Calculated properties

r²SCAN+rVV10 run on Al2Te3 bilayer (α-In2Se3 type) with the upper layer fourfold side down on the lower layer fourfold side up, sliding from AcBbA BcCaB to AcBbA CaAbC, stacking order: bottom → top, anions: uppercase (remark: not checked against measurements; a change to the β form may be easier than sliding) finished: sliding activation barrier Ea = 17.07 meV per unit cell, areal sliding energy barrier = 1.181 meV Å⁻²